DFT results

* TaGe (space group P2₁3, No. 198): r²SCAN volume 16.7 Å³ per atom
* C₁₄H₄Br₆N₄ (space group P1̄, No. 2): PET-MAD-S 1.6+D3(BJ) (machine-learned potential) lowest optical phonon at the zone centre (negative if imaginary) 32.33 cm⁻¹
* Al2B4As3PSb2 (space group Cm), +3% uniaxial strain along [010]: SCAN+rVV10 theoretical smallest direct gap 0.519 eV
* ZrTlAl₂ (space group P4/mmm, No. 123): DFT-LDA volume 18.6 Å³ per atom
* VMnCo₄Ga₂ (space group R3m, No. 160), R3m order with 25% unlike pairs: PET-OMat-S (machine-learned potential) energy of formation -0.24 eV per atom
* Ca₂BiNbO₆ (space group C2/m, No. 12): HSE volume 13.9 Å³ per atom
* MgTi₃N (space group Pm3̄m, No. 221): r²SCAN energy of formation -0.80 eV per atom
* wurtzite GaAs (space group P6₃mc, No. 186), +5.4% shear strain between [0001] and [1-100]: bond-order (force field) energy relative to the unstrained cell 7.742 meV/atom, shear stress 2.014 GPa
* Ru₂RhNi₂Ga₅ (space group R3̄m, No. 166), +1% uniaxial strain along [0001], other dimensions held: GGA-PBEsol density of states within about 0.2 eV of the Fermi level 0.424 states/eV per atom, energy relative to the unstrained cell 1.004 meV/atom, uniaxial stress, positive in tension 2.942 GPa
* BaMg3O4 (space group Cmmm): r2SCAN+rVV10 theoretical band gap 2.83 eV
* Cr3Mo5 (space group Im-3m): HSE (remark: doubtful: it includes the strain energy of another functional's geometry) energy of formation 0.45 eV per atom
* CrSb₃Se₆S₂ (space group C2/m, No. 12): HSE net moment 0.22 μB per atom